| crystal | symmetry | case | method | remark | result |
|---|---|---|---|---|---|
| bare monoclinic-phase HfO$_{2}$ (001) substrate | - | surface Hf atom (bonded to 4 O, and to C of the adsorbate; 0.8 Å below the adsorbate-free surface's top heavy atom) beside reacted AlEt3 (split into C4H10Al (on Hf and O) and C2H5 (on Hf)), areal coverage of 0.95 per square nanometer | r²SCAN+rVV10 | the surface is metastable, as it has a lower form; other products may be lower | shortest bond length Hf-O 1.93 Å; longest bond length Hf-O 2.24 Å; bond length Hf-C (to the adsorbate) 2.26 Å |
| the aqueous cleavage of the Ge-N bond of GeF3-NHGe(OH)3 (a cluster model of the oxidised surface of a nitride of Ge) by F⁻ | - | 3 further explicit waters, etchant at 1 mol/L, an alternative to the lowest path found, associative path | ωB97M-V/SMD//B3LYP-D4 | this method missed its lab check | Gibbs energy barrier at 25 °C (largest rise from the reactants or any minimum reached first) 48.9 kJ/mol |
| bare Ge(100), with buckled dimers (p(2×2)) | - | C atom (in C4H12NSi; bonded to 3 H and C; one of 2 alike) of the adsorbed product of the step SiH2(NEt2)2 → SiH2(NEt2)* + NEt2*, coverage 0.78 per nm² | r²SCAN ΔSCF on r²SCAN+rVV10 geometries | its lab check passed, but had no case like this; the product may have lower forms | core-level C 1s binding energy (from the vacuum level of the adsorbate-free surface, calibrated to one measured line) 289.14 eV |
| (10$\bar{1}$0)-oriented LaCl$_{3}$ surface | - | reaction La(SCH3)* + Cl* + CH3SH(g) → La(SCH3)2* + HCl(g) at a top La atom (originally bonded to 8 Cl), A = 1.96 nm² per surface cell | ωB97M-V//r²SCAN+rVV10 | not checked against measurements | reaction energy of the ligand's uptake 0.47 eV |
| HF-mediated Sc–O bond scission in the Sc$_{2}$O$_{3}$ model cluster Sc(OH)F(H$_{2}$O)-OSc(OH)$_{2}$(H$_{2}$O) in water | - | explicit solvation by 3 further H2O, 1 mol dm⁻³ etchant, mechanism in which the metal first coordinates the new ligand | r²SCAN-D4/SMD//B3LYP-D4 | this method missed its lab check; the change with temperature is unreliable; the metal has fewer neighbors than in many solids, so may react far more easily than its film; the metal may hold too few waters; ωB97M-V's barriers on metals are below measured ones; forms with a further bridge, which can be much lower, were left out | log10 of the Eyring rate per bond in s⁻¹ (80 °C, 1 mol/L of etchant) 6.5 |
| polar orthorhombic (Pca21) Hf0.5Zr0.5O2 with Ba on 3.12% of the cation sites and compensating vacancies on 1.56% of the O sites | - | (001) film at 0% biaxial strain, one quasi-random Zr16Hf15BaO63 cell, uniform polarization reversal with the polar and spacer layers swapping roles | r²SCAN+rVV10 | - | volume per cation site (at the transition state) 33.99 Å³; theoretical band gap (at the transition state) 4.30 eV |
| SiO2 on Si3N4 | - | added O atom (bonded to 2 Si at 1.61 to 1.79 Å with an angle of 148°; 2.6 Å into the amorphous Si3N4 from the interface) at interstitial O (charge -2; 2.6 Å into the amorphous Si3N4 from the interface) in a stack | r²SCAN ΔSCF on HSE06 geometries | atoms' shifts narrowly missed their lab check; one small model of the interface; includes this model's interface dipole | core-level O 1s binding-energy shift (relative to the mean line inside the amorphous SiO2 without the defect) -2.72 eV |
| a-InGaZnO$_{4}$ (6.9 OH/nm²) | - | band of the antisymmetric W-F stretch of F bonded to W (one mode per cell) at the reacting site after the step O-H* + WF6 → O-WF5* + HF, A$_{cell}$ = 1.2 nm² | r²SCAN+rVV10 | such values missed their lab check in r2SCAN+rVV10; one small patch, and a learned potential made the glass; the product may have lower forms | harmonic wavenumber 594 cm-1; harmonic wavenumber with D in place of H 588 cm-1 |
| CuAu-I ordered GaInAs$_{2}$ | P$\bar{4}$m2 | Te substitutional on As, alternating In and Ga (001) planes (real alloy largely random), charge state +1 | DFT-r2SCAN | such values missed their lab check, which had only other elements; one k-point can split like atoms by about 0.3 eV | initial-state Ga 2p binding-energy shift from the perfect crystal (mean over 2 atoms 2.7 Å from the defect's centre) 0.43 eV; initial-state In 3d binding-energy shift from the perfect crystal (one atom 2.8 Å from the defect's centre) 0.43 eV; initial-state In 3d binding-energy shift from the perfect crystal (one atom 2.9 Å from the defect's centre) 0.43 eV |
| adlayer of atomic Ni on Ni/Si-terminated NiSi(010) (axes b < a < c) | - | lateral cell area: 1.16 nm² | rev-vdW-DF2 | the surface itself rearranges; lies above a mixture of thinner and denser layers in rev-vdW-DF2; may be far too high, as forms that rebuild the surface were set aside | work function (13.9 per nm²) 4.78 eV; mean Bader charge per adsorbate (13.9 per nm²) -0.21 e |
| amorphous In-Ga-Zn-O (In:Ga:Zn = 3:2:1) | - | Ga atom (bonded to 4 O; 3.70 Å from the defect) at an O vacancy (charge +2; the missing O was bonded to 1 In, 1 Ga and 2 Zn; nearest metals In at 2.2 Å, Zn at 2.3 Å, Ga at 2.5 Å, Zn at 2.6 Å and In at 3.6 Å) | DFT-r2SCAN | not checked against measurements; a learned potential made the glass; includes a lasting rearrangement of the glass; without the cell's charged background, about 0.2 eV higher per unit of positive charge; with the core hole its sign may differ | initial-state Ga 1s binding-energy shift (relative to its element's mean in the defect-free film) 0.37 eV; initial-state Ga 1s binding-energy shift (relative to the same atom without the defect) -0.08 eV |
| HfO$_{2}$($\bar{1}$11) (monoclinic, fluorinated surface, 18.3 F/nm²) | - | reaction HfBr4* → Hf vacancy + HfBr4(g) at a top Hf atom (originally bonded to 6 F; already out on the surface, 6.3 Å from its lattice site), surface: rebuilt, cell area: 1.31 nm² | rev-vdW-DF2//r²SCAN+rVV10 | not checked against measurements; a state may be metastable; the surface has many rebuilt forms, and lower ones may exist; the surface is metastable, as it has a lower form | desorption energy of the etch product 1.79 eV |
| Al$_{7}$ScN$_{8}$ | Cm | Nb substitutional on Al, ordered compound, not a random alloy, Wyckoff site 2a, 4 × N at d$_{avg}$ = 1.91 Å, Δμ$_{i}$ = 0 for every element i (relative to the pure element) | DFT-HSE06 | a hybrid suits this metal reservoir poorly; not checked against measurements | formation energy with Fermi level at valence band top (charge -2) 13.41 eV |
| chlorine-passivated Si$_{0.5}$Ge$_{0.5}$(100)-2×1 surface with a single Cl bonded to every dimer atom | - | etch step (*Si)SiCl3 + HCl(g) → *SiH + SiCl4(g) (HCl breaking the last Si-Si back bond; once the site has reacted with 2 HCl), before its 2.38 Å bond breaks, the reacting Si has bonded neighbors Cl at 2.04, 2.04, 2.04 Å and Si at 2.38 Å, simulation cell area 1.22 nm² | rev-vdW-DF2//r²SCAN+rVV10 | r2SCAN+rVV10 missed its lab check on barriers; a higher saddle may lie on the way; a lower path may exist; includes the strain of a crowded layer; may include the relief of strain in an etched pit; one random arrangement of the alloy | reverse barrier (from the adsorbed products) 3.01 eV |
| amorphous oxide of In and Ga in the atomic ratio 2:1 | - | O atom (of a hydroxyl; neighbours Ga at 2.04 Å (which has 6 O), In at 2.32 Å (5 O), In at 2.39 Å (6 O); H at 0.971 Å; 0.97 Å from the defect) at interstitial H (charge +1; as a hydroxyl; nearest metals Ga at 2.4 Å, In at 2.6 Å, Ga at 2.9 Å, In at 2.9 Å and In at 3.1 Å) | LAK ΔSCF on r²SCAN geometries | a learned potential made the glass; without the cell's charged background, about 0.2 eV higher per unit of positive charge | core-level O 1s binding-energy shift (relative to its element's mean in the defect-free film) 1.96 eV |
| HF$_{2}$⁻-induced Si-O bond cleavage of the Si(CF$_{3}$)(OH)$_{2}$-OSiH$_{3}$ cluster (low-k film or silane monolayer model) in aqueous solution | - | plus 3 explicit H2O, etchant conc. 1 M, proceeding associatively | ωB97M-V/C-PCM//B3LYP-D4 | this method missed its lab check; the change with temperature is unreliable | log10 of the Eyring rate per bond in s⁻¹ (80 °C, 1 mol/L of etchant) 8.2 |
| polar orthorhombic (Pca21) HfO2 with Sr on 6.25% of the cation sites and compensating vacancies on 3.12% of the O sites | - | (111) film at +2% biaxial strain, one quasi-random Hf30Sr2O62 cell, uniform polarization reversal through the tetragonal structure | r²SCAN+rVV10 | not checked against measurements; the polar phase is strongly distorted; the tetragonal structure is distorted; the reversed state isn't stable | barrier to reach the tetragonal phase 16.5 meV per formula unit |
| H$_{3}$PO$_{4}$-assisted Si(NH$_{2}$)$_{2}$F-NHSiH$_{3}$ + H2O reaction (aqueous Si–N cleavage, silicon nitride cluster model) | - | plus 3 explicit H2O, etchant conc. 1 M, proceeding associatively | ωB97M-V/C-PCM//B3LYP-D4 | this method missed its lab check; probably overstates the barrier, as another protonated group would leave first; another of the molecules may react from a side branch more easily; ωB97M-V's Si-N barriers are far below those from measured etch rates | Gibbs energy barrier at 25 °C (largest rise from the reactants or any minimum reached first) 64.8 kJ/mol; log10 of the Eyring rate per bond in s⁻¹ (25 °C, 1 mol/L of etchant) 1.4 |
| the reaction CCHCHCHC* → CCHCHCC* + H* on Al/Ru-terminated RuAl(110) | - | - | optB88-vdW//rev-vdW-DF2 | the same calculation in rev-vdW-DF2 missed its lab check | activation barrier from the adsorbed reactant 1.42 eV |
| F/Pd(111) with 1.3 F atoms nm⁻² adsorbed on the originally clean surface | - | A = 0.79 nm² per surface cell | r²SCAN+rVV10 | its electronic state is in doubt; r2SCAN+rVV10's magnetism here may be an artefact | mean Bader charge (added F bonded to 3 Pd, in an fcc hollow) -0.64 e; mean F-Pd bond length (added F bonded to 3 Pd, in an fcc hollow) 2.235 Å |
| cubic Y2O3 | Ia-3 | Al on Y's site next to Al on Y's site, charge +1, spin 1/2, on the Y site with 6 O at a mean 2.28 Å and the Y site with 6 O at a mean 2.28 Å, about C1 symmetry, nucleus: Al with 5 O at 1.85 to 1.97 Å, part of the defect, 1.97 Å from the atom with the most spin | PBEsol on HSE06 geometries | a lower, rearranged state exists; the isotropic part lacks core polarization | isotropic ²⁷Al hyperfine coupling a -19.5 MHz; axial ²⁷Al hyperfine coupling b (A∥ = a + 2b) 0.65 MHz |
| amorphous oxide of Ga and Zn in the atomic ratio 1:2 | - | O atom (of a hydroxyl; neighbours Zn at 1.99 Å (which has 4 O), Zn at 2.01 Å (4 O), Zn at 2.03 Å (5 O); H at 0.985 Å; 0.99 Å from the defect) at interstitial H (charge +1; as a hydroxyl; nearest metals Zn at 2.4 Å, Zn at 2.4 Å, Zn at 2.4 Å, Ga at 2.6 Å and Zn at 2.8 Å), convolved with a 1 eV broadening function, energies calibrated on the observed peak of ZnO | r²SCAN with half a core hole | such values missed their lab check; a learned potential made the glass; includes a lasting rearrangement of the glass | onset of the O K-edge absorption (where the cross-section reaches 0.25 Mb) 534.13 eV; centroid of the O K-edge absorption (over 528 to 548 eV) 540.67 eV; peak energy of the O K-edge absorption (1st of 2 peaks) 538.6 eV; peak energy of the O K-edge absorption (2nd of 2 peaks) 541.0 eV |
| regular Sn-Al bond with added 2 H near the interface of amorphous Al2O3 on SnO(001) | - | distance from interface 1 into the SnO: 0.7 Å | HSE06+D3(BJ) | one site in one model; not checked against measurements | binding energy (positive if bound) relative to 2 free H atoms (charge 0 before and after) 3.47 eV |
| AlF3 | - | recoiling F atom, α-AlF3 structure, bonded to 2 Al, 176-atom cell at 0 K, kicked along [0.76 0.24 -1 0.91], 28° from pointing at a bonded neighbour, on a line that passes 0.7 Å from the F atom 5.0 Å ahead, one trajectory after a recoil of 46.9 eV | PBEsol on r²SCAN geometries | not checked against measurements | energy stored in the relaxed damage 5.35 eV |